[TASK] HfScRu in Pmma, (2+2) SL: average DOS within approximately ±0.4 eV of the Fermi level = 0.648 states/eV per atom
[MS2] YGe3 in Cmcm: average DOS within approximately ±0.4 eV of the Fermi level = 0.321 states/eV per atom
[AM05] MoPdCo2Ge2 in P4mm (remark: doubtful: the average over energy may be far from the value at the Fermi level itself, and can even change the other way): average DOS within approximately ±0.4 eV of the Fermi level = 1.061 states/eV per atom
[DFT (PBEsol)] ZrIr2Cu in P4/mmm (remark: doubtful: the average over energy may be far from the value at the Fermi level itself, and can even change the other way): average DOS within approximately ±0.4 eV of the Fermi level = 0.705 states/eV per atom
[mBEEF] Zr2Fe7 in C2/m: average DOS within approximately ±0.4 eV of the Fermi level = 0.697 states/eV per atom, electron spin polarization in an energy window around EF = -30.83 %, highest spin moment of any atom = 2.541 Bohr magnetons
[MS2] V2Ru4ZnSi in P4/nmm, (2+2) SL: average DOS within approximately ±0.4 eV of the Fermi level = 0.239 states/eV per atom
[DFT (r2SCAN)] Ti2Pt in I4/mmm: average DOS within approximately ±0.4 eV of the Fermi level = 0.642 states/eV per atom
[TASK] Ca6Mg2CN in P4/mmm, (2+2) SL: average DOS within approximately ±0.4 eV of the Fermi level = 0.691 states/eV per atom
[WC] TiAu2 in P6/mmm: average DOS within approximately ±0.4 eV of the Fermi level = 0.719 states/eV per atom
[TPSS] Sc2Hf4AsP in Amm2, (1+1) SL: average DOS within approximately ±0.4 eV of the Fermi level = 0.799 states/eV per atom
[DFT (r2SCAN)] Mo4AlRuN2 in P-6m2, (1+1) SL: average DOS within approximately ±0.4 eV of the Fermi level = 0.655 states/eV per atom
[DFT-LDA] Hf2ZrTiN2 in Pm, (1+1) SL: average DOS within approximately ±0.4 eV of the Fermi level = 0.767 states/eV per atom
[rMS-RPBEl] PdPbSe in Pca21: average DOS within approximately ±0.4 eV of the Fermi level = 0.314 states/eV per atom
[DFT-LDA] ZrNb2Mn in P4/mmm: average DOS within approximately ±0.4 eV of the Fermi level = 0.986 states/eV per atom
[DFT (r2SCAN)] HfMn2AsP in Pmmn, (2+2) SL: average DOS within approximately ±0.4 eV of the Fermi level = 0.753 states/eV per atom
[LAK] NbMoAs2 in Imm2, (1+1) SL: average DOS within approximately ±0.4 eV of the Fermi level = 0.421 states/eV per atom
[DFT (PBEsol)] FeSi2 in P4/mmm: average DOS within approximately ±0.4 eV of the Fermi level = 0.407 states/eV per atom
[DFT-LDA] Ti2Cu3 in P4/nmm: average DOS within approximately ±0.4 eV of the Fermi level = 0.597 states/eV per atom, electron spin polarization in an energy window around EF = 1.12 %, highest spin moment of any atom = 0.134 Bohr magnetons
[DFT (r2SCAN)] LiMgYAg in Pmm2, (4+4) SL: average DOS within approximately ±0.4 eV of the Fermi level = 0.733 states/eV per atom
[WC] Mo3W3Ge2 in R32, (1+1) SL: average DOS within approximately ±0.4 eV of the Fermi level = 0.487 states/eV per atom
[DFT (PBEsol)] TiNbC in P3m1, (1+1) SL: average DOS within approximately ±0.4 eV of the Fermi level = 0.786 states/eV per atom
[rSCAN] Ru2SiGe in R-3m, (4+4) SL: average DOS within approximately ±0.4 eV of the Fermi level = 0.194 states/eV per atom
[DFT (PBEsol)] Ta2Rh2Cu2Ni3Pt3 in R3m, 2 + 2 superlattice: average DOS within approximately ±0.4 eV of the Fermi level = 0.946 states/eV per atom
[DFT (PBEsol)] Sc2HfTl in P4/mmm: average DOS within approximately ±0.4 eV of the Fermi level = 1.006 states/eV per atom, Voigt–Reuss–Hill shear modulus = 44.28 GPa, polycrystalline Young's modulus (Hill) = 111.9 GPa, stiffness matrix element C11 = 137.9 GPa, stiffness matrix element C12 = 33.10 GPa, stiffness matrix element C13 = 68.13 GPa